First-principles data

Calculations on PtSiGe in Pmn2$_{1}$, No. 31 with OFR2 yield a near-Fermi-level density of states (DOS, window half-width ≈ 0.2 eV) of 0.363 states/eV per atom.
With HSE06, we obtain for Sc$_{3}$Si in Pm-3m, No. 221 (on the lattice of Sc3Ga) a near-Fermi-level density of states (DOS, window half-width ≈ 0.2 eV) of 1.554 states/eV per atom and a Fermi-surface average of v$_{F}$ of 2.852 10⁵ m/s.
Calculations on Sc2Ru2Al in Immm (-0.8% biaxial strain in the (001) plane) with PBEsol yield a near-Fermi-level density of states (DOS, window half-width ≈ 0.2 eV) of 0.718 states/eV per atom, a strain energy E$_{s}$ of 1.981 meV atom⁻¹ and a mean in-plane normal stress in the tension-positive convention of -2.210 GPa.
Calculations on GeSiC in P3m1, No. 156 (-2% uniaxial strain along [0001]) with r2SCAN yield a near-Fermi-level density of states (DOS, window half-width ≈ 0.2 eV) of 0.167 states/eV per atom and a uniaxial stress (+ tensile, − compressive) of -5.215 GPa.
With PBEsol, we obtain for V$_{4}$Pt in R-3m, No. 166 a near-Fermi-level density of states (DOS, window half-width ≈ 0.2 eV) of 1.014 states/eV per atom, a Hill-averaged shear modulus G$_{H}$ of 89.33 GPa, a Young's modulus (Voigt–Reuss–Hill average) of 237.2 GPa, an elastic stiffness constant C$_{11}$ of 337.2 GPa, an elastic stiffness constant C$_{12}$ of 197.3 GPa and an elastic stiffness constant C$_{13}$ of 158.1 GPa.
Calculations on NbPd$_{2}$ in Immm, No. 71 (at 2 GPa) with PBEsol yield a near-Fermi-level density of states (DOS, window half-width ≈ 0.2 eV) of 0.602 states/eV per atom and a Fermi-surface average of v$_{F}$ of 5.646 10⁵ m/s.
Calculations on V$_{6}$Pd$_{2}$CuAu in Amm2, No. 38 (-3% uniaxial strain along [001]) with PBEsol yield a near-Fermi-level density of states (DOS, window half-width ≈ 0.2 eV) of 0.858 states/eV per atom, a strain energy E$_{s}$ of 3.043 meV atom⁻¹ and a uniaxial stress (+ tensile, − compressive) of -2.763 GPa.
Calculations on TiSeTe in P3m1, No. 156 (on the lattice of MnSeTe) with r2SCAN+rVV10 yield a near-Fermi-level density of states (DOS, window half-width ≈ 0.2 eV) of 0.386 states/eV per atom and a Fermi-surface average of v$_{F}$ of 2.630 10⁵ m/s.
Calculations on YC$_{6}$ in R-3m, No. 166 with r2SCAN yield a near-Fermi-level density of states (DOS, window half-width ≈ 0.2 eV) of 0.213 states/eV per atom.
With PBEsol, we obtain for cobalt monoselenide in P6$_{3}$/mmc, No. 194 a near-Fermi-level density of states (DOS, window half-width ≈ 0.2 eV) of 0.885 states/eV per atom, a Fermi-surface average of v$_{F}$ of 3.497 10⁵ m/s, a Hill-averaged shear modulus G$_{H}$ of 48.53 GPa, a Young's modulus (Voigt–Reuss–Hill average) of 131.9 GPa, an elastic stiffness constant C$_{11}$ of 228.5 GPa and an elastic stiffness constant C$_{12}$ of 124.1 GPa.
With optB88-vdW, we obtain for MgZr3N in Pmmm a near-Fermi-level density of states (DOS, window half-width ≈ 0.2 eV) of 0.584 states/eV per atom.
Calculations on AlB$_{3}$P$_{2}$As$_{2}$ in P3m1, No. 156 with LDA yield a near-Fermi-level density of states (DOS, window half-width ≈ 0.2 eV) of 0.189 states/eV per atom.
With SCAN, we obtain for TiNbAl$_{4}$ in F-43m, No. 216 a near-Fermi-level density of states (DOS, window half-width ≈ 0.2 eV) of 0.440 states/eV per atom.
Calculations on Mn$_{7}$Ir in I4/mmm, No. 139 with AM05 yield a near-Fermi-level density of states (DOS, window half-width ≈ 0.2 eV) of 2.253 states/eV per atom, a spin polarisation in the vicinity of the Fermi level of 10.63 % and a maximum local spin moment of 2.825 μ_B.
Calculations on YMnAl$_{2}$ in Cmcm, No. 63 with HSE06 yield a near-Fermi-level density of states (DOS, window half-width ≈ 0.2 eV) of 0.383 states/eV per atom, a spin polarisation in the vicinity of the Fermi level of -50.64 % and a maximum local spin moment of 4.214 μ_B.
Calculations on Sc$_{2}$ZrN$_{3}$ in Immm, No. 71 with PBEsol yield a near-Fermi-level density of states (DOS, window half-width ≈ 0.2 eV) of 0.183 states/eV per atom, a Hill-averaged shear modulus G$_{H}$ of 175.6 GPa, a Young's modulus (Voigt–Reuss–Hill average) of 421.1 GPa, a Drude plasma energy ħω_p averaged over directions of 5.665 eV, a mean ρ$_{0}$ × λ over crystal directions of 13.18 10⁻¹⁶ Ω m² and an isotropic Poisson ratio (VRH) of 0.199.
With LDA, we obtain for YGaH$_{6}$ in R-3m, No. 166 (+1% biaxial strain in the (0001) plane) a near-Fermi-level density of states (DOS, window half-width ≈ 0.2 eV) of 0.103 states/eV per atom.
With HSE06, we obtain for Ta$_{3}$In in P4/mmm, No. 123 (+2.4% uniaxial strain along [001], other dimensions held) a near-Fermi-level density of states (DOS, window half-width ≈ 0.2 eV) of 0.404 states/eV per atom and a Fermi-surface average of v$_{F}$ of 4.850 10⁵ m/s.
With WC, we obtain for LaPt$_{3}$Al$_{2}$ in P6/mmm, No. 191 a near-Fermi-level density of states (DOS, window half-width ≈ 0.2 eV) of 0.344 states/eV per atom.
With WC, we obtain for La$_{2}$AgIn$_{3}$ in P3m1, No. 156 (at 3 GPa) a near-Fermi-level density of states (DOS, window half-width ≈ 0.2 eV) of 0.246 states/eV per atom.
Calculations on orthorhombic SrCuO$_{2}$ (+3.6% shear strain between [010] and [001]) with r2SCAN yield a near-Fermi-level density of states (DOS, window half-width ≈ 0.2 eV) of 0.167 states/eV per atom, a strain energy E$_{s}$ of 4.525 meV atom⁻¹ and a stress in shear of 2.822 GPa.
With BEEF-vdW, we obtain for Ni3Al2Si in P4/mmm a near-Fermi-level density of states (DOS, window half-width ≈ 0.2 eV) of 0.347 states/eV per atom.
Calculations on SbGa$_{3}$P$_{3}$As in R3m, No. 160 with r2SCAN yield a near-Fermi-level density of states (DOS, window half-width ≈ 0.2 eV) of 0.317 states/eV per atom.
With r2SCAN, we obtain for Pd$_{3}$CuGa$_{2}$ in P4/mmm, No. 123 a near-Fermi-level density of states (DOS, window half-width ≈ 0.2 eV) of 0.345 states/eV per atom, a Drude plasma energy ħω_p averaged over directions of 6.779 eV, a basal-plane Drude plasma energy ħω_p of 7.488 eV, a free-carrier plasma energy in the c direction of 5.073 eV, a mean ρ$_{0}$ × λ over crystal directions of 9.712 10⁻¹⁶ Ω m² and a basal-plane resistivity scaling figure of merit (ρ$_{0λ}$) of 7.933 10⁻¹⁶ Ω m².
With PBEsol, we obtain for Zr$_{6}$WPt in I4/mmm, No. 139 (at 1.5 GPa) a near-Fermi-level density of states (DOS, window half-width ≈ 0.2 eV) of 1.071 states/eV per atom.
With PBEsol, we obtain for CaAl$_{2}$La in Fm-3m, No. 225 a near-Fermi-level density of states (DOS, window half-width ≈ 0.2 eV) of 0.727 states/eV per atom, a Fermi-surface average of v$_{F}$ of 4.400 10⁵ m/s, a Hill-averaged shear modulus G$_{H}$ of 32.01 GPa, a Young's modulus (Voigt–Reuss–Hill average) of 78.41 GPa, an elastic stiffness constant C$_{11}$ of 66.81 GPa and an elastic stiffness constant C$_{12}$ of 37.80 GPa.
Calculations on Zr$_{3}$Cu$_{4}$Si$_{2}$ in P-62m, No. 189 (on the lattice of Zr3Cu4Ge2) with r2SCAN yield a near-Fermi-level density of states (DOS, window half-width ≈ 0.2 eV) of 0.366 states/eV per atom.
Calculations on La$_{2}$Pd$_{3}$ in Immm, No. 71 with PBEsol yield a near-Fermi-level density of states (DOS, window half-width ≈ 0.2 eV) of 0.719 states/eV per atom, a Hill-averaged shear modulus G$_{H}$ of 16.79 GPa, a Young's modulus (Voigt–Reuss–Hill average) of 47.62 GPa, an isotropic Poisson ratio (VRH) of 0.418, a polycrystalline longitudinal sound velocity of 3.609 km s⁻¹ and a polycrystalline transverse sound velocity of 1.356 km s⁻¹.
With WC, we obtain for NiGaP in F-43m, No. 216 a near-Fermi-level density of states (DOS, window half-width ≈ 0.2 eV) of 0.303 states/eV per atom and a Fermi-surface average of v$_{F}$ of 6.295 10⁵ m/s.
With LDA (VWN), we obtain for NbMoAl in Imma, No. 74 a near-Fermi-level density of states (DOS, window half-width ≈ 0.2 eV) of 0.725 states/eV per atom.
Calculations on WRu5 in P-62m with TM yield a near-Fermi-level density of states (DOS, window half-width ≈ 0.2 eV) of 0.770 states/eV per atom.
Calculations on HfRh$_{2}$Zn in Fm-3m, No. 225 with HSE06 yield a near-Fermi-level density of states (DOS, window half-width ≈ 0.2 eV) of 0.115 states/eV per atom.